First-principles data

| crystal | functional | remark | result |
|---|---|---|---|
| decomposition of surface-bound HCO to surface-bound CH and oxygen adatom on Mo(321) | optB88-vdW//rev-vdW-DF2 | the same calculation in rev-vdW-DF2 missed its lab check | forward barrier E_a,fwd, referenced to the adsorbed reactant 0.21 eV |
| the reaction SiH3N(C(CH3)(NCH3))(CH3)* → SiH2N(C(CH3)(NCH3))(CH3)* + H* on Si-terminated CoSi2(111) | optB88-vdW//rev-vdW-DF2 | the same calculation in rev-vdW-DF2 missed its lab check; the saddle is mainly another motion than the bond's breaking | forward barrier E_a,fwd, referenced to the adsorbed reactant 0.48 eV; transition-state level on the energy profile, with the gas-phase reactant as zero -0.69 eV |
| decomposition of surface-bound CH3CHI to surface-bound CH2CHI and hydrogen adatom on Ru(0001) | optB88-vdW//rev-vdW-DF2 | the same calculation in rev-vdW-DF2 missed its lab check; a reactant or product has no intact minimum; further bonds break past the saddle; the top lies below the separated reactants or products | forward barrier E_a,fwd, referenced to the adsorbed reactant -0.06 eV |
| TiI4* → TiI3* + I* on N/Ti-terminated TiN(100) | optB88-vdW//rev-vdW-DF2 | the same calculation in rev-vdW-DF2 missed its lab check; an adsorbed state has a lower form, perhaps behind a barrier; DFT didn't follow the whole path | forward barrier E_a,fwd, referenced to the adsorbed reactant 0.04 eV |
| the reaction SiCl2N(C(CH3)(NCH3))(CH3)* → SiClN(C(CH3)(NCH3))(CH3)* + Cl* on Ni/Si-terminated NiSi(111) | rev-vdW-DF2 | this method missed its lab check | forward barrier E_a,fwd, referenced to the adsorbed reactant 0.52 eV |
| loss of one H atom from adsorbed HCO to the surface, forming CO* and H*, on Al-terminated Al3Ti(110) | RPBE//rev-vdW-DF2 | - | forward barrier E_a,fwd, referenced to the adsorbed reactant 0.42 eV |
| loss of one Br atom from adsorbed SiBr3N(CH3)2 to the surface, forming SiBr2N(CH3)2* and Br*, on Si-terminated NbSi2(10-12) | optB88-vdW//rev-vdW-DF2 | the same calculation in rev-vdW-DF2 missed its lab check | forward barrier E_a,fwd, referenced to the adsorbed reactant 0.46 eV; transition-state level on the energy profile, with the gas-phase reactant as zero -0.40 eV |
| decomposition of surface-bound CH3CH2CH3 to surface-bound CH3CH2CH2 and hydrogen adatom on W(110) | rev-vdW-DF2 | this method missed its lab check | forward barrier E_a,fwd, referenced to the adsorbed reactant 0.67 eV; transition-state level on the energy profile, with the gas-phase reactant as zero 0.30 eV |
| reaction Al(C2H5)(Cp)* → Al(Cp)* + C2H5* on Al/Ni-terminated NiAl(110) | optB88-vdW//rev-vdW-DF2 | the same calculation in rev-vdW-DF2 missed its lab check | forward barrier E_a,fwd, referenced to the adsorbed reactant 0.33 eV |
| the reaction CHCCCHCHC* → CCHCHCCC* + H* on Al/Ir-terminated IrAl(110) | optB88-vdW//rev-vdW-DF2 | the same calculation in rev-vdW-DF2 missed its lab check | forward barrier E_a,fwd, referenced to the adsorbed reactant 0.90 eV |
| the reaction SiHCl3* → SiCl3* + H* on Si-terminated tetragonal MoSi2(112) | optB88-vdW//rev-vdW-DF2 | the same calculation in rev-vdW-DF2 missed its lab check | forward barrier E_a,fwd, referenced to the adsorbed reactant 0.55 eV; transition-state level on the energy profile, with the gas-phase reactant as zero 0.05 eV |
| the reaction SiHN(CH3)2* → N(CH3)2* + SiH* on Si-terminated C49-TiSi2(021) (axes a < c < b) | optB88-vdW//rev-vdW-DF2 | the same calculation in rev-vdW-DF2 missed its lab check | forward barrier E_a,fwd, referenced to the adsorbed reactant 0.25 eV |